Calculated properties

When substitutional Ge on the Ga site (site 4 of 6) in Ga2PAs [No. 156] (1 in 18) is calculated with PBEsol (remark: doubtful), the net spin moment of the cell is 0.375 μB and the largest spin moment on one atom is 0.056 μB.

When substitutional Ga on the Si site in willemite-II trisilicon tetranitride (1 in 12) is calculated with PBE, the net spin moment of the cell is 0.982 μB and the largest spin moment on one atom is 0.037 μB.

When substitutional Cl on the Se site (site 2 of 3) in W2SSe3 [No. 12] (16.7% Cl) is calculated with r²SCAN+rVV10 (remark: doubtful), the net spin moment of the cell is 0.143 μB and the largest spin moment on one atom is 0.069 μB.

When substitutional O on the N site (site 1 of 4) in Ge3Si3N8 [No. 5] (6.25% O) is calculated with PBEsol (remark: doubtful), the net spin moment of the cell is 1 μB.

When a neutral vacant As site in Mg4Ca2AsN3 [No. 8] (50-atom cell) is calculated with PBE (remark: doubtful: the moment doesn't fit the electron count, so bands are partly filled on this k-mesh), the net spin moment of the cell is 0.889 μB and the largest spin moment on one atom is 0.027 μB.

When substitutional Pb on the Li site in LiHS (lithium bisulfide) [No. 40] (1 in 16) is calculated with r²SCAN+rVV10, the net spin moment of the cell is 1 μB and the largest spin moment on one atom is 0.191 μB.

When a neutral Ga vacancy in GaAl4Sb5 [R3m] (40-atom cell) is calculated with PBEsol (remark: doubtful), the net spin moment of the cell is 0.237 μB and the largest spin moment on one atom is 0.035 μB.

We ran PBE+D3 on substitutional Ga on the Si site in orthorhombic magnesium silicon nitride (1 in 8) (remark: doubtful: the moment doesn't fit the electron count, so bands are partly filled on this k-mesh) and found that its net spin moment of the cell is 0.871 μB and its largest spin moment on one atom is 0.149 μB.

When substitutional Hf on the Sc site in CoScLiH5 [No. 129] (1 in 4) is calculated with LDA (remark: doubtful), the net spin moment of the cell is 0.001 μB and the largest spin moment on one atom is 0.000 μB.

When a neutral Ag vacancy in KRbAgAlF6 [F-43m] (40-atom cell) is calculated with PBEsol, the net spin moment of the cell is 1 μB and the largest spin moment on one atom is 0.230 μB.

When substitutional Cu on the Hg site in Zn3HgS4 [No. 115] (under +1.2% of biaxial strain in the (001) plane (on the ordered crystal's own axes), 1 in 4) is calculated with LDA (remark: doubtful), the net spin moment of the cell is 0.000 μB and the largest spin moment on one atom is 0.000 μB.

When a neutral vacant Sn site (6-fold site) in Sn2SO3 [No. 166] (24-atom cell) is calculated with SCAN, the net spin moment of the cell is 4 μB and the largest spin moment on one atom is 0.638 μB.

We ran r²SCAN+rVV10 on substitutional Zn on the B site in BN (boron nitride) [No. 216] (1 in 27) (remark: doubtful: the moment doesn't fit the electron count, so bands are partly filled on this k-mesh) and found that its net spin moment of the cell is 0.791 μB and its largest spin moment on one atom is 0.075 μB.

When substitutional Nb on the Hf site in TiHfMn2O6 [No. 146] (1 in 4) is calculated with LDA, the net spin moment of the cell is 0.998 μB and the largest spin moment on one atom is 3.952 μB.

We ran HSE06 on substitutional F on the O site (next to 2 Fe) in Ba2FeNbO6 (barium ferroniobate) [No. 123] (8.33% F) (remark: not the ground state) and found that its net spin moment of the cell is 9.222 μB and its largest spin moment on one atom is 4.037 μB.

When Nb substituting for Hf in HfZrS4 [C2/m] (1 in 6) is calculated with LDA (remark: doubtful), the net spin moment of the cell is 0.002 μB and the largest spin moment on one atom is 0.001 μB.

We ran HSE06 on substitutional In on the Sn site in a sheet of SnO2 (tin(IV) oxide) (8.33% In) and found that its net spin moment of the cell is 1 μB and its largest spin moment on one atom is 0.150 μB.

We ran PBE on substitutional Fe on the Si site in GeSiO4 [No. 20] (1 in 4) and found that its net spin moment of the cell is 4 μB and its largest spin moment on one atom is 3.197 μB.

When a neutral vacant Zn site (site 2 of 2) in Zn2Cd3S5 [No. 8] (30-atom cell) is calculated with PBE (remark: doubtful: the moment doesn't fit the electron count, so bands are partly filled on this k-mesh), the net spin moment of the cell is 1.002 μB and the largest spin moment on one atom is 0.130 μB.

We ran PBE on a neutral Te-on-Sb antisite in Li3SbTe4 [P-43m] (32-atom cell) and found that its net spin moment of the cell is 0.996 μB and its largest spin moment on one atom is 0.109 μB.

We ran r²SCAN+D4 on a neutral In vacancy in InAl2GaO6 [R3] (40-atom cell) and found that its net spin moment of the cell is 3 μB and its largest spin moment on one atom is 0.611 μB.

We ran WC on a neutral vacant Sc site in InScO3 [No. 194] (30-atom cell) and found that its net spin moment of the cell is 3 μB and its largest spin moment on one atom is 0.481 μB.

When substitutional Cd on the In site in Ga2InScO6 [No. 146] (1 in 4) is calculated with r²SCAN, the net spin moment of the cell is 1 μB and the largest spin moment on one atom is 0.110 μB.

We ran PBEsol+D3(BJ) on substitutional S on the Cl site (next to 4 Bi, 4 Cl, 4 F and 1 Na) in BiNaF2Cl2 [No. 99] (1 in 8) and found that its net spin moment of the cell is 1 μB and its largest spin moment on one atom is 0.658 μB.

When substitutional O on the F site in CrF2 (chromous fluoride) [No. 14] (under -1.2% of biaxial strain in the (100) plane, 12.5% O) is calculated with r²SCAN+rVV10, the net spin moment of the cell is 15 μB and the largest spin moment on one atom is 3.074 μB.

We ran rev-vdW-DF2 on a neutral vacant W site (site 1 of 4) in W4Se7Te [No. 156] (36-atom cell) (remark: doubtful) and found that its net spin moment of the cell is 0.312 μB and its largest spin moment on one atom is 0.087 μB.

When a neutral Br-on-Pb antisite (site 2 of 3) in PbBr2 (plumbous bromide) [No. 156] (36-atom cell) is calculated with rVV10, the net spin moment of the cell is 0.952 μB and the largest spin moment on one atom is 0.214 μB.

When the neutral Li interstitial in NbAlBa3O7 [No. 107] (24-atom cell) is calculated with PBEsol (remark: doubtful), the net spin moment of the cell is 0.123 μB and the largest spin moment on one atom is 0.045 μB.

When a neutral vacant Lu site in LuAlO3 (lutetium orthoaluminate) [No. 161] (40-atom cell) is calculated with PBEsol (remark: doubtful), the net spin moment of the cell is 2.97 μB and the largest spin moment on one atom is 0.334 μB.

When Si substituting for N (next to 2 In, 2 Sc and 2 Y) in Y2ScInN4 [Pmmm] (1 in 16) is calculated with PBE (remark: doubtful), the net spin moment of the cell is 0.333 μB and the largest spin moment on one atom is 0.076 μB.

When a neutral vacant P site (site 3 of 8) in GaIn3P4 [No. 156] (48-atom cell) is calculated with SCAN (remark: doubtful: the moment doesn't fit the electron count, so bands are partly filled on this k-mesh), the net spin moment of the cell is 0.778 μB and the largest spin moment on one atom is 0.105 μB.

We ran r²SCAN on a neutral vacant Cr site in CrLiS2 [No. 12] (32-atom cell) (remark: doubtful: the moment doesn't fit the electron count, so bands are partly filled on this k-mesh) and found that its net spin moment of the cell is 0.984 μB and its largest spin moment on one atom is 2.719 μB.